Simulation summary

Q: What does r2SCAN+SOC give for MoNb2Zn(110) (P4/mmm) (film thickness 9.2 Å)?
A: The work function is 4.70 eV.

Q: What does GGA-PBEsol give for In4NbRh5 (P4/mmm)?
A: The elastic constant C33 is 231.9 GPa, the elastic constant C44 is 95.80 GPa, the Poisson's ratio (Hill average) is 0.334, the longitudinal speed of sound in a polycrystal is 5.006 km/s, the transverse speed of sound in a polycrystal is 2.502 km/s and the elastic Debye temperature is 331.2 K.

Task: estimate the mBEEF result for Ca2GaNi3Si4 (C222).
Answer: density of states within about 0.4 eV of the Fermi level 0.384 states/eV per atom

Q: What does SCAN0 give for a neutral Se vacancy (next to 1 Be) in BeCdHg6Se8 (P-42m) (32-atom cell)?
A: The calculated widest gap near the Fermi level is 2.029 eV and the calculated gap between filled and empty levels is 2.029 eV.